Simulation summary

* a-Ta2O5 (4.7 OH/nm²), HfCl4 adsorbed on a full inhibitor layer of butanethiol (bound by BuSH + OH* → C4H9S* + H2O; 3.1 per nm²), less one molecule per cell,, surface cell area 1.27 nm²: HSE06-D3(BJ)//r2SCAN+rVV10 (remark: not checked against measurements; includes a rearrangement of the surface; one patch of a glass that a learned potential made; the slab has a lower form) molecular adsorption energy (negative if bound) -2.05 eV
* a-SiO2 (4.1 OH/nm²), (2,4-dimethylpentadienyl)(ethylcyclopentadienyl)ruthenium adsorbed on a full inhibitor layer of bis(dimethylamino)dimethylsilane (bound by SiMe2(NMe2)2 + H* → SiC4H12N* + C2H7N; 2.1 per nm²), less one molecule per cell,, surface cell area 1.45 nm²: HSE06-D3(BJ)//r2SCAN+rVV10 (remark: not checked against measurements; one patch of a glass that a learned potential made; the reference layer relaxed to a lower form; the slab has a lower form) molecular adsorption energy (negative if bound) -0.96 eV
* gaseous NiH2(PF3)3: ωB97X-D3(BJ) (remark: a species has a lower, rearranged form) dipole moment 0.01 D
* nitrogen substituting for oxygen in amorphous indium gallium oxide with In:Ga = 1:5, 3-fold O site, pre-defect bonds to Ga of 1.84/1.84/1.92 Å: HISS (remark: a learned potential made the glass; not checked against measurements, and a related check on crystals missed; a single hole may be bound too weakly; one site in one model; includes a lasting rearrangement of the glass) effective correlation energy U -0.04 eV
* gas-phase ion-pair formation e⁻ + Si(vinyl)Cl3 → Si(vinyl)Cl2⁺ + Cl⁻ + e⁻: CCSD(T)//ωB97X-D3(BJ) (remark: not checked against measurements) thermochemical threshold energy at 0 K 8.33 eV
* wz-GaN:Sc (33.3 at.% of cations) with Sc in unbroken [0001] columns, Ga32Sc16N48 supercell, zero stress: r2SCAN+rVV10 (remark: not checked against measurements) static permittivity perpendicular to c (at fixed strain) 10.68, static permittivity along c (at fixed strain) 12.65
* cleavage of the Si–N bond of the silicon nitride cluster model Si(OH)F2-NHSiH3 by H3PO4 in aqueous solution, plus 3 explicit H2O, etchant conc. 1 M, proceeding associatively: PBE0-D3(BJ)/SMD//B3LYP-D4 (remark: this method missed its lab check; no saddle was found, so a constrained structure stands in for it) Gibbs energy of the third transition state relative to the separated reactants (Si-N breaks, 25 °C) 14.9 kJ/mol
* amorphous Si3N4 with 4.3 NH2 and 4.3 NH per nm², reaction [C5H7O2]* + Hf(MeCp)2Me(OMe) → Me* + [C5H7O2]Hf(MeCp)2(OMe) (Hf(MeCp)2Me(OMe) = methoxo(methyl)bis(methylcyclopentadienyl)hafnium) at a full inhibitor layer of acetylacetone (enol) (bound by Hacac + NH2* → C5H7O2* + NH3; 3.4 per nm²), 1.16 nm² cell: rev-vdW-DF2//r2SCAN+rVV10 (remark: not checked against measurements; from a constrained structure, not a true saddle; its edge-sharing tetrahedra may be unusually reactive; one patch of a glass that a learned potential made; the slab has a lower form) transition-state energy (relative to the separated reactants) 5.20 eV, activation barrier (from the adsorbed state) 5.93 eV
* Si-I, point defect Tc(Si), charge 0, spin 1/2, about D2d symmetry, nucleus: Si with 4 Si at 2.35 to 2.36 Å, 3.87 Å from the atom with the most spin, mean of 8 alike: HSE06 (remark: the isotropic part lacks core polarization) principal ²⁹Si hyperfine value (smallest in size) -2.09 MHz, principal ²⁹Si hyperfine value (middle in size) -2.23 MHz, principal ²⁹Si hyperfine value (largest in size) -3.84 MHz
* CoSi2 [Fm-3m], free-standing 1.23 nm thick (111) film, 12 atomic layers, both faces Si-terminated and cut 0.77 Å above the next Co layer: PBEsol on rescaled r2SCAN geometries (remark: not checked against measurements) excess energy over the bulk crystal (0 K) 0.220 eV/atom, excess energy per nominal surface area (0 K) 1.73 J/m²
* low-density amorphous InGaZnO4 (4.75 g/cm³), O atom (of a hydroxyl; neighbours Ga at 1.87 Å (which has 4 O), In at 2.21 Å (6 O); H at 0.964 Å; 0.96 Å from the defect) at interstitial H (charge +1; as a hydroxyl; nearest metals Ga at 2.4 Å, In at 2.7 Å, Ga at 3.3 Å, Zn at 3.5 Å and Ga at 3.7 Å): r2SCAN (remark: not checked against measurements; a learned potential made the glass; without the cell's charged background, about 0.2 eV higher per unit of positive charge; with the core hole its sign may differ) initial-state O 1s binding-energy shift (relative to its element's mean in the defect-free film) 1.28 eV, initial-state O 1s binding-energy shift (relative to the same atom without the defect) 1.44 eV
* a-In–Ga–Zn–O with cation ratio In:Ga:Zn = 4:1:1, In atom (neighbours O at 2.14, 2.15, 2.18, 2.22 and 2.48 Å; nearest metal Zn at 2.90 Å; 5.97 Å from the defect) at an O vacancy holding one H (charge 0; as H on metal; the missing O was bonded to 3 In and 1 Zn; nearest metals Zn at 1.6 Å, In at 2.1 Å, In at 2.2 Å, In at 3.6 Å and In at 3.6 Å): HSE06 on r2SCAN geometries (remark: not checked against measurements; a learned potential made the glass; this method's Ga and In couplings were 30 to 70% too small in two measured radicals; the isotropic part lacks core polarization; this form is never the stable one in HSE06) isotropic ¹¹⁵In hyperfine coupling 518 MHz, principal ¹¹⁵In hyperfine value (smallest in size) 481 MHz, principal ¹¹⁵In hyperfine value (middle in size) 482 MHz, principal ¹¹⁵In hyperfine value (largest in size) 591 MHz